First-principles data

We ran DFT-r2SCAN on CdAuCuGeTe₄ [I4̄] (lattice parameters set to CuAuCdSiTe₄ values) (remark: without LO-TO splitting) and found that its highest-frequency Γ mode without LO–TO splitting is 222 cm^-1.
We ran DFT-r2SCAN on BAl₂N₃ [Cc] (+1% isotropic strain within the (100) plane) and found that its strain energy is 3.208 meV per atom and its average in-plane stress (tensile positive) is 5.735 GPa.
We ran TASK on CaGaH5 [F-43m] and found that its calculated bandgap energy is 3.73 eV.
We ran DFT-HSE06 on Cd₂Zn₂SSe₂Te [Cm] and found that its calculated bandgap energy is 1.39 eV.
We ran DFT (LDA) on dizirconium silicide [I4/mcm] (-0.8% isotropic strain within the (001) plane) and found that its near-Fermi-level density of states (DOS, window half-width ≈ 0.2 eV) is 0.537 states/eV per atom.
When BeZnTe2 [P-4m2] (-1.6% uniaxial strain along [110]) is calculated with DFT-PBEsol, the low-frequency dielectric constant is 10.0.
When RbMg3ZnPAs2 [Pmm2] is calculated with DFT-HSE06, the formation energy from the elements is -0.67 eV atom⁻¹.
When MgZr₄SiC₂ [P6̄m2] is calculated with SevenNet-0 (machine-learned potential), the modulus of rigidity (Hill average) is 37.30 GPa, the Young's modulus (Voigt–Reuss–Hill average) is 99.73 GPa, the elastic constant C11 is 170.1 GPa, the elastic constant C12 is 79.72 GPa, the elastic constant C13 is 76.54 GPa and the elastic constant C33 is 124.5 GPa.
When Pb2Cd2SeSTe2 [Pm] is calculated with N12, the mean atomic volume is 27.7 Å^3/atom.
We ran DFT-HSE06 on tantalum pentoxide [Cmmm] (under 6 GPa pressure) and found that its lattice parameter a is 3.802 angstrom, its cell length b is 12.91 angstrom, its c-axis length is 3.825 angstrom, its volumetric mass density is 7.817 g/cm^3, its mean nearest-neighbour distance is 1.916 angstrom and its minimum distance from Ta to its nearest neighbors is 1.882 angstrom. When Ta2O5 (α (tetragonal)) at ambient pressure is measured, the density is 8.37 g/cm³ (296 K).
We ran DFT-HSE06 on MoGa2Al [I4/mmm] and found that its formation energy from the elements is -0.15 eV atom⁻¹.
When CaMg5P4 [P-3m1] is calculated with DFT-PBEsol, the conduction-band effective mass is 0.41 m_0.